DD-RSH-CAM run on ZrGeO₄ (zirconium germanate) (space group I4̄m2) finished: calculated smallest valence-to-conduction band gap at the same k-point = 6.725 eV
PET-MAD-S 1.6 (machine-learned potential) run on potassium zinc antimonide (KZnSb) (space group P6₃/mmc) finished: E_f = -0.54 eV/atom
GGA-PBEsol run on GaAlB2As4 (space group Amm2) finished: bulk modulus = 96 GPa
GGA-PBEsol run on Sc2YGaN4 (space group R3m), on the lattice of Sc2InGaN4 finished: total (electronic + ionic) dielectric constant = 46.2